Calculated properties

gas-phase electron-impact dissociative ionization e + AsO2H → AsO2⁺ + H + 2e by PBE0-D3(BJ)//ωB97X-D3(BJ) (remark: not checked against measurements) => thermodynamic energy threshold E_thr at 0 K 13.05 eV
complexed product pair [MoF4···Si(O)(NH2)3] from the reaction of MoOF4 with Si(NH2)3 in the gas phase, doublet; second reactant: a molecular model of a K centre, which is a threefold Si with an unpaired electron; surface modeled: silicon nitride by PW6B95-D3(BJ)//ωB97X-D3(BJ) (remark: not checked against measurements) => H(298 K) − ΣH(free reactants, 298 K) -338.0 kJ mol⁻¹
gas-phase reaction MoF5(NCO) → MoF5 + NCO by ωB97M-V//PBE0-D3(BJ) (remark: not checked against measurements) => BDE at 298 K 212.2 kJ mol⁻¹, reaction Gibbs free energy at 298 K and 1 bar 156 kJ mol⁻¹, reaction Gibbs free energy at 500 K and 1 bar 118 kJ mol⁻¹, reaction Gibbs free energy at 700 K and 1 bar 80 kJ mol⁻¹
reaction CH2FCF2(g) + e⁻ → CF2⁻(g) + CH2F⁺(g) + e⁻, parent molecule: 1,1,2-trifluoroethyl radical by B2GP-PLYP-D3(BJ)//ωB97X-D3(BJ) (remark: not checked against measurements) => thermodynamic energy threshold E_thr at 0 K 11.21 eV
Ni segregated at the Σ9 (221)[1-10] symmetric tilt grain boundary in fcc Rh, one solute per 0.87 nm² of boundary area by r2SCAN (remark: only its sign was checked against measurements; the host has moments that may be an artifact) => Rice-Wang change in work of separation per solute atom, solute at its most stable site on either fracture surface (negative if embrittling) -0.23 eV, change in work of separation per unit area (solute at its most stable site on either fracture surface) -0.04 J/m^2
an isolated pair of neutral Na and Zn atoms, lowest electronic state found by scalar-relativistic r2SCAN => highest occupied molecular orbital energy at a separation of 1 Å -3.33 eV, highest occupied molecular orbital energy at a separation of 1.1 Å -3.12 eV, highest occupied molecular orbital energy at a separation of 1.2 Å -2.96 eV, highest occupied molecular orbital energy at a separation of 1.3 Å -2.83 eV, highest occupied molecular orbital energy at a separation of 1.4 Å -2.72 eV, highest occupied molecular orbital energy at a separation of 1.5 Å -2.62 eV
tetragonal-phase ZrO2 (P42/nmc) with substitutional nitrogen on 3.12% of the anion sublattice and 1.56% of oxygen sites left empty as compensating vacancies, sharing the in-plane lattice of the polar phase's (111) film at 0% biaxial strain, in the orientation where its own energy is lowest, Zr32O61N2 computational cell by r2SCAN (remark: not checked against measurements) => tr(ε_∞)/3 5.18
Ni3Mg2P (space group R-3m, #166) by TASK (remark: not checked against measurements) => S_F, summed over both spins 29.0 Å⁻², mean Fermi velocity v_F 5.61 ×10⁵ m/s, N(E_F) 0.489 states/(eV atom)
Ni2Si (space group Pnma), off-center C on Ni's site, the 4c Ni site whose nearest neighbor is Si at 2.29 Å by PBEsol (remark: not checked against measurements) => relative formation energy of C (most stable site = 0) under extreme Ni-rich conditions, at which a native defect forms at no energy cost 1.78 eV, relative formation energy of C (most stable site = 0) under extreme Si-rich conditions, at which a native defect forms at no energy cost 0.00 eV, E_f − E_f,min for C sites at mid-range chemical potentials 0.30 eV
amorphous HfO2 with 6.7 OH/nm², reaction OH* + Hhfac → hfac* + H2O (Hhfac = hexafluoroacetylacetone (enol)), supercell area of 1.19 nm² by optB88-vdW//r2SCAN+rVV10 (remark: not checked against measurements; one patch of a glass that a learned potential made; other bonds change too) => adsorbed-product state energy with respect to the isolated reactants -2.11 eV, reaction energy including product desorption, relative to the separated reactants -0.29 eV, by-product desorption energy 1.82 eV
single Ge-for-Si substitution 1.9 Å under the mixed Co–Si termination of CoSi2(110) by RPBE on rescaled rev-vdW-DF2 geometries (remark: the same calculation in rev-vdW-DF2 missed its lab check on pure metals) => E_sub (Ge replacing Si, solid Ge and Si as references) 0.73 eV, segregation energy E_seg with respect to the same type of site at a depth of 3.8 Å (negative if this site is favoured) 0.00 eV
zincblende InP (space group F-43m, #216), In vacancy (V_In), charge 0, spin 1/2, about Cs symmetry, nucleus: P with 4 In at 2.55 to 2.59 Å, 2.59 Å from the atom with the most spin by r2SCAN on HSE06 geometries (remark: a lower, rearranged state exists; the state is in doubt) => net spin within the atom's Voronoi cell 0.063 electrons
a shorted capacitor of wurtzite Al0.67Sc0.33N (0001) between N-ended WN(0001) electrodes, 8 cation planes thick, ordered alloy with zigzag chains of the rarer cation, NiAs-type WN strained to fit the film, abrupt single-domain model, planes counted from the interface that the polarization points away from by r2SCAN+rVV10 (remark: not checked against measurements; an electrode reconstructed) => mean QTAIM charge of the cations in cation plane 7 2.23 e, mean QTAIM charge of the cations in cation plane 8 2.25 e
clean NiSi(010) surface (indexed in Pnma with b as the shortest axis), O atom (bonded to C, and to Si of the surface) of intact adsorbed COS, θ = 0.89 nm⁻² by r2SCAN+rVV10 (remark: the thin slab distorts; the surface is metastable, as it has a lower form) => d(O–C) 1.31 angstrom, r(O_ads–Si_surf) 1.79 angstrom, vertical offset Δz from the highest non-H atom of the pre-adsorption surface 1.5 angstrom
TaN(001)/a-HfO2/TaN(001) stack with an interstitial O, 2.1 Å from the terminating plane of the electrode at interface 1, density per area 8.0×10¹³ cm⁻² by HSE06 (remark: one site in one model; not checked against measurements) => E_f at the electrode's E_F (O2 molecule reference) -5.04 eV
bare TiN(100) surface, surface Ti atom (bonded to 5 N, and to Cl of the adsorbate; 0.1 Å below the adsorbate-free surface's top heavy atom; one of 3 alike) beside intact adsorbed Si(nPr)Cl3, θ = 0.86 nm⁻² by PBEsol ΔSCF on r2SCAN+rVV10 geometries (remark: its lab check passed, but had no case like this; its calibration, in a metal, may not carry over; at best metastable, as a reacted form is lower; a bond of the surface opens) => binding energy E_b of the titanium 2p3/2 level with respect to the Fermi energy after calibration to one experimental line 454.81 eV